Calculated properties

PBE0-D3(BJ)//ωB97X-D3(BJ) run on the gas-phase dissociative ionization e⁻ + SiMeBr → SiBr + CH3⁺ + 2 e⁻ (remark: not checked against measurements) finished: thermodynamic energy threshold E_thr at 0 K = 12.99 eV
r2SCAN with HSE06 band edges run on rutile tin dioxide (P4_2/mnm), substitutional N impurity at the O site (N_O) (remark: a further charge may be stable; this method missed its lab check) finished: most positive thermodynamically stable charge state = 0.00 e, lowest stable defect charge state = -1 e
DFT (r2SCAN) run on beta-gallium(III) oxide, substitutional Cu impurity at the Ga site (Cu_Ga), global-minimum configuration found for each charge state (remark: not checked against measurements) finished: relaxation volume for q = -1, E_F at the VBM = 2.9 Å3, charge-state -1 relaxation volume, Fermi level pinned to the conduction band edge = -4.3 Å3
B2GP-PLYP-D3(BJ)//ωB97X-D3(BJ) run on gas-phase dissociative ionization e⁻ + C6H5I → C6H4I (SMILES Ic1[c]cccc1) + H⁺ + 2 e⁻, parent molecule: iodobenzene (remark: this method's mean absolute error is over its lab check's limit) finished: thermodynamic energy threshold E_thr at 0 K = 18.38 eV
transition-state theory on optB88-vdW//r2SCAN+rVV10 run on bare TiN(100), reaction Mo(MeCp)(CO)2(NO) → O* + C8H7MoNO2* (Mo(MeCp)(CO)2(NO) = dicarbonyl(methylcyclopentadienyl)(nitrosyl)molybdenum) at a full inhibitor layer of acetic acid (bound by AcOH → C2H3O2* + ½ H2; 5.6 per nm²), less one molecule per cell,, 1.78 nm² cell, gas at 10 Pa (remark: not checked against measurements; its electronic state is in doubt; with estimated vibrations) finished: log10 of the net rate per site in s⁻¹ at 150 °C, ignoring competing reactions = 4.2, log10 of the net rate per site in s⁻¹ at 250 °C, ignoring competing reactions = 4.1, log10 of the net rate per site in s⁻¹ at 350 °C, ignoring competing reactions = 3.5
HSE06 (partly with r2SCAN force constants) + T-matrix run on zinc-blende silicon carbide, substitutional Zn impurity at the Si site (Zn_Si), neutral defect with 2 unpaired electrons (remark: not checked against measurements; leaves out scattering by the defect's spin or reorientation; rough, as its spin state depends on the k-points) finished: resonance frequency for phonon scattering = 4.0 THz
a mean-field microkinetic model on rev-vdW-DF2 (worse than guessing on published processes) run on thermal ALD of CoAl on Al/Co-terminated CoAl(110) from Co(EtCp)2, then AlCl3, then H2, doses: 10 Pa for 2 s then 100 Pa for 10 s then 100 Pa for 10 s, with 5 s purges (remark: this model missed its lab check; the model has no sink for the precursor's carbon, so any that stays limits growth; no growth of CoAl; that may be false, as this functional puts deposition too far uphill) finished: net growth per cycle of aluminum at a deposition temperature of 100 °C = 0.00 atoms/nm², net growth per cycle of cobalt at a deposition temperature of 100 °C = 0.00 atoms/nm², net growth per cycle of aluminum at a deposition temperature of 200 °C = 0.00 atoms/nm², net growth per cycle of cobalt at a deposition temperature of 200 °C = 0.00 atoms/nm², net growth per cycle of aluminum at a deposition temperature of 300 °C = 0.00 atoms/nm², net growth per cycle of cobalt at a deposition temperature of 300 °C = 0.00 atoms/nm²
r2SCAN-D4/SMD//B3LYP-D4 with 12 explicit outer waters run on H2O uptake by the [Ge(OH)5]⁻ anion in aqueous solution yielding the [Ge(OH)6]²⁻ dianion and H⁺ (remark: the same calculation in ωB97M-V/SMD missed its lab check; the method's mean absolute error on like measurements is 2.6 log units) finished: ionisation constant pKa at 25 °C = 8.9
LDA on r2SCAN+rVV10 geometries run on V_O at a (10-10) 180° domain wall in wurtzite ZnO, IDB*-type inversion domain wall (zigzag), defect in the +2 charge state, areal defect density 1/201 Å⁻² (remark: not checked against measurements; uncorrected for its images' field, which can attract the wall) finished: E_bind (defect–wall, positive when attractive) = 0.287 eV, magnitude of the energy change of the defect from one domain to the other = 0.002 eV
rev-vdW-DF2 run on reaction Ti(N(CH3)2)2(CH3)Cl* → Ti(N(CH3)2)2Cl* + CH3* on Al-terminated Al3Ti(110) (remark: this method puts whole depositions too far uphill) finished: reaction energy for separately adsorbed reactants and products = -0.07 eV
optB88-vdW//r2SCAN+rVV10 run on pristine W(110), reaction HfCl4 → HfCl3* + Cl* at a full inhibitor layer of butyltrihydroxysilane (bound by Si(nBu)(OH)3 → SiC4H11O3* + ½ H2; 5.4 per nm²), less one molecule per cell,, 1.48 nm² supercell (remark: not checked against measurements; the inhibitors move aside, over an unknown barrier; the reference layer relaxed to a lower form; the top may be a constrained point on the way into the layer) finished: apparent barrier (transition state vs. separated reactants) = 1.98 eV, increase in TS energy caused by the inhibitor, relative to the uninhibited surface, each at its best site = 4.42 eV
r2SCAN-D4/SMD//B3LYP-D4 run on Si-Si bond oxidation by H2O2 in water (silicon cluster model Si(OH)F2-SiH3), multistep oxidation in 1 M etchant with 3 extra explicit solvent waters (remark: this method missed its lab check; the change with temperature is unreliable) finished: per-bond log10 TST rate (rate in s⁻¹) for 1 M etchant at T = 80 °C = 6.7